We ran r2SCAN on Ba2Co4Si5 (space group Cmcm) and found that its ΔEf is -0.39 eV per atom.
We ran r2SCAN+rVV10 on BaScSb (space group I4/mmm, no. 139) and found that its ΔEf is -0.99 eV per atom.
We ran r2SCAN on YMnPt6 (space group P4/mmm, no. 123) and found that its ΔEf is -0.76 eV per atom.
We ran r2SCAN on Sr2Ca3Mg3 (space group Immm, no. 71) and found that its ΔEf is 0.01 eV per atom.
When La3SbI3 (space group I4132, no. 214) is calculated with r2SCAN+rVV10, the ΔEf is -1.54 eV per atom.
When Y2(CN2)NCl (space group Cmmm, no. 65) is calculated with r2SCAN, the ΔEf is -1.58 eV per atom.
When Na3Pm2(BO3)3 (space group Amm2, no. 38) is calculated with r2SCAN, the ΔEf is -2.86 eV per atom.
We ran r2SCAN on Gd3CoAlS7 (space group P63, no. 173) and found that its ΔEf is -1.82 eV per atom.
When Ba2Au3Ge5 (space group Ibam, no. 72) is calculated with r2SCAN, the ΔEf is -0.50 eV per atom.
We ran r2SCAN on CuAgAu4Zn2 (space group R-3m, no. 166) and found that its ΔEf is -0.13 eV per atom.
We ran r2SCAN on Ti2IrN (space group R-3m, no. 166) and found that its ΔEf is -1.34 eV per atom.
When Fr2PtH6 (space group Fm-3m) is calculated with r2SCAN, the ΔEf is -0.44 eV per atom.